{"formula": "BeZnPbSiAs4", "sg": "I-4", "xc": "LDA", "remark": "doubtful: it includes the strain energy of another functional's geometry", "formation energy per atom [eV atom⁻¹]": -0.06}
{"formula": "SrBi2ZrO6", "sg": "R3", "xc": "r²SCAN", "formation energy per atom [eV atom⁻¹]": -2.35}